First-principles data

With DFT (r2SCAN), we obtain for diffusion of the pair of substitutional O and a vacancy on N sites along the Σ11 (113)[1-10] symmetric tilt grain boundary in rock-salt TiN (remark: not checked against measurements) a segregation energy referenced to the identical defect in bulk TiN (negative values favor segregation) of -0.89 eV.